Simulation summary

[PBEsol] HfZrSnSe6, sheet: ionization potential (IP) = 5.73 eV
[LDA] manganese(III) chloride (MnCl3), 2D form: ionization potential (IP) = 6.12 eV